hybrid DFT (HSE06) predicts that V_O near the a-HfO2/a-SiO2 interface (1.5 Å into the amorphous SiO2 from interface 1, total charge +2, reaction: H in the O vacancy + H on a nearby anion → the vacancy + H2) (remark: one path at one site in one model; more than one step, with one saddle converged; not checked against measurements) has a reverse reaction barrier of 1.32 eV. HSE06-D3(BJ)//r²SCAN+rVV10 with a CCSD(T) cluster correction predicts that the etch step (*Si)Si(OH)3 + H2O(g) + H2O(g) → *SiH + H2O(g) + Si(OH)4(g) (H2O breaking the last Si-Si back bond, with a second H2O as the proton's relay; once the site has reacted with 2 H2O) on (2×1) Si0.5Ge0.5(100) with one hydrogen atom chemisorbed on each atom of the surface dimers (at the Si initially coordinated to three O (1.63, 1.64, 1.65 Å) and one Si (2.36 Å), cleavage of its 2.36 Å bond, 1.22 nm² surface cell) (remark: r2SCAN+rVV10 missed its lab check on barriers; may include the relief of strain in an etched pit; one random arrangement of the alloy) has a reverse activation energy relative to the adsorbed products of 2.17 eV.